## (112̄0)-oriented In1 S1 Sc2 surface [R3m], 5.3 Å film
hybrid DFT (HSE06) results
calculated band-gap energy: 0.00 eV

## Al2 Hf1 Ti2 [P4/mbm]
DFT (PBEsol) results
calculated band-gap energy: 0.00 eV

## Ga2 N1 Y4, (001) film, about 15 Å thick (on the ordered crystal's own axes), with Sc for the outermost Y
DFT (r2SCAN) results
calculated band-gap energy: 0.00 eV

## (010)-oriented Cu4 Pt7 surface [P1̄], 9.2 Å film
r²SCAN+SOC results
calculated band-gap energy: 0.00 eV

## (110)-oriented Ga2 N1 P1 surface [Pmc2₁], 15.2 Å film
HISS results
calculated band-gap energy: 2.27 eV

## (100)-oriented Au1 Rb1 S2 surface [Cmcm], 5.7 Å film
DFT (PBEsol) results
calculated band-gap energy: 0.99 eV

## (001)-oriented Mg2 Pd1 Sn2 surface [I4₁/amd], 9.8 Å film
hybrid DFT (HSE06) results
calculated band-gap energy: 0.00 eV

## ordered Cd₀.₅Hg₀.₅Te [P3m1]
DFT (PBEsol) results
calculated band-gap energy: 0.00 eV